DFT results

individual H2S molecule on an unsupported, one-atom-thick h-BN membrane perforated by removing one six-atom ring, with each of the 6 rim atoms bonded to one hydrogen atom, at the top of the permeation barrier by HSE06-D3(BJ) on r2SCAN+rVV10 geometries => calculated E_LUMO − E_HOMO at Γ (72 sheet atoms per periodic cell) 5.52 eV